{"compound": "La8Sn5As", "space_group": "I-4", "method": "r2SCAN meta-GGA", "elastic constant C16 [GPa]": -3.3}
{"compound": "Sm3NS3", "space_group": "Pnma", "method": "r2SCAN meta-GGA", "elastic constant C11 [GPa]": 103, "elastic constant C12 [GPa]": 49.0, "elastic constant C13 [GPa]": 36.9, "elastic constant C22 [GPa]": 151, "elastic constant C23 [GPa]": 52.6, "elastic constant C33 [GPa]": 89.5}
{"compound": "ordered RbMg0.5Hg0.5F3", "space_group": "Fm-3m", "method": "r2SCAN meta-GGA", "elastic constant C11 [GPa]": 111, "elastic constant C12 [GPa]": 46.5, "elastic constant C44 [GPa]": 23.0}
{"compound": "BCsSe3", "space_group": "P21/c", "method": "r²SCAN+rVV10", "elastic constant C46 [GPa]": -0.2}
{"compound": "B2Co5Hf2Mn", "space_group": "P4/mbm", "method": "r2SCAN meta-GGA", "elastic constant C11 [GPa]": 376, "elastic constant C12 [GPa]": 113, "elastic constant C13 [GPa]": 147, "elastic constant C33 [GPa]": 370, "elastic constant C44 [GPa]": 157, "elastic constant C66 [GPa]": 125}
{"compound": "Al3Te3I", "space_group": "Pnma", "method": "r²SCAN+rVV10", "elastic constant C11 [GPa]": 27.6, "elastic constant C12 [GPa]": 9.2, "elastic constant C13 [GPa]": 10.6, "elastic constant C22 [GPa]": 65.0, "elastic constant C23 [GPa]": 6.6, "elastic constant C33 [GPa]": 22.1}
{"compound": "HoB6", "space_group": "Pm-3m", "method": "r2SCAN meta-GGA", "elastic constant C11 [GPa]": 485, "elastic constant C12 [GPa]": 30.7, "elastic constant C44 [GPa]": 34.1, "experimental value": "C11 = 470 GPa (single crystal, 200 K, ultrasonic), C44 = 31 GPa (single crystal, 200 K, ultrasonic)"}
{"compound": "Y4N2S3", "space_group": "C2/m", "method": "r2SCAN meta-GGA", "elastic constant C46 [GPa]": -6.7}
{"compound": "WFeIr2", "space_group": "I4/mmm", "method": "r2SCAN meta-GGA", "elastic constant C11 [GPa]": 420, "elastic constant C12 [GPa]": 246, "elastic constant C13 [GPa]": 237, "elastic constant C33 [GPa]": 505, "elastic constant C44 [GPa]": 193, "elastic constant C66 [GPa]": 246}
{"compound": "α-Ba2O7P2", "method": "r2SCAN meta-GGA", "elastic constant C44 [GPa]": 27.8, "elastic constant C55 [GPa]": 24.0, "elastic constant C66 [GPa]": 29.5}
{"compound": "MnNi4Sb", "space_group": "C2/m", "method": "r2SCAN meta-GGA", "elastic constant C44 [GPa]": 91.5, "elastic constant C55 [GPa]": 61.6, "elastic constant C66 [GPa]": 90.7, "elastic constant C15 [GPa]": 29.4, "elastic constant C25 [GPa]": -1.9, "elastic constant C35 [GPa]": -9.7}
{"compound": "Al3CuNb2", "space_group": "R-3m", "method": "r2SCAN meta-GGA", "elastic constant C11 [GPa]": 326, "elastic constant C12 [GPa]": 68.6, "elastic constant C13 [GPa]": 82.2, "elastic constant C33 [GPa]": 351, "elastic constant C44 [GPa]": 124, "elastic constant C14 [GPa]": -5.1}
{"compound": "Ba2P2Sc", "space_group": "Ibam", "method": "r²SCAN+rVV10", "elastic constant C44 [GPa]": 15.0, "elastic constant C55 [GPa]": 18.7, "elastic constant C66 [GPa]": 17.3}
{"compound": "CdClO3V", "space_group": "Pnma", "method": "r2SCAN meta-GGA", "elastic constant C11 [GPa]": 42.7, "elastic constant C12 [GPa]": 24.8, "elastic constant C13 [GPa]": 33.0, "elastic constant C22 [GPa]": 160, "elastic constant C23 [GPa]": 54.1, "elastic constant C33 [GPa]": 79.4}
{"compound": "Ag2BaS3SiTe", "space_group": "P1", "method": "r²SCAN+rVV10", "elastic constant C45 [GPa]": 2.7, "elastic constant C46 [GPa]": -5.0, "elastic constant C56 [GPa]": -0.2}
{"compound": "Ca2CuSr3", "space_group": "Immm", "method": "r2SCAN meta-GGA", "elastic constant C44 [GPa]": 11.4, "elastic constant C55 [GPa]": 4.2, "elastic constant C66 [GPa]": 10.7}
{"compound": "ErGeNi", "space_group": "Pnma", "method": "r2SCAN meta-GGA", "elastic constant C44 [GPa]": 82.5, "elastic constant C55 [GPa]": 70.3, "elastic constant C66 [GPa]": 61.9}
{"compound": "C13H15NOS2", "space_group": "P21", "method": "r²SCAN+rVV10", "elastic constant C11 [GPa]": 18.5, "elastic constant C12 [GPa]": 7.4, "elastic constant C13 [GPa]": 9.3, "elastic constant C22 [GPa]": 13.8, "elastic constant C23 [GPa]": 7.0, "elastic constant C33 [GPa]": 11.1}
{"compound": "Ba3Ga2O8Zr", "space_group": "P-3m1", "method": "r2SCAN meta-GGA", "elastic constant C11 [GPa]": 189, "elastic constant C12 [GPa]": 62.4, "elastic constant C13 [GPa]": 52.5, "elastic constant C33 [GPa]": 235, "elastic constant C44 [GPa]": 37.6, "elastic constant C14 [GPa]": -6.5}
{"compound": "Ag3BiF6", "space_group": "P21/c", "method": "r2SCAN meta-GGA", "elastic constant C46 [GPa]": 0.2}
{"compound": "SnIrO4", "space_group": "Cmmm", "method": "r2SCAN meta-GGA", "elastic constant C44 [GPa]": 65.5, "elastic constant C55 [GPa]": 84.5, "elastic constant C66 [GPa]": 29.9}
{"compound": "Cl9In2Ta3", "space_group": "C2/m", "method": "r²SCAN+rVV10", "elastic constant C44 [GPa]": 9.6, "elastic constant C55 [GPa]": 3.3, "elastic constant C66 [GPa]": 16.7, "elastic constant C15 [GPa]": -0.6, "elastic constant C25 [GPa]": -0.1, "elastic constant C35 [GPa]": -1.9}
{"compound": "Sr5Zr3F22", "space_group": "P21212", "method": "r2SCAN meta-GGA", "elastic constant C44 [GPa]": 54.9, "elastic constant C55 [GPa]": 32.9, "elastic constant C66 [GPa]": 35.2}
{"compound": "Ca4Ga5Zn3", "space_group": "Pm", "method": "r2SCAN meta-GGA", "elastic constant C11 [GPa]": 101, "elastic constant C12 [GPa]": 21.0, "elastic constant C13 [GPa]": 29.3, "elastic constant C22 [GPa]": 128, "elastic constant C23 [GPa]": 37.2, "elastic constant C33 [GPa]": 101}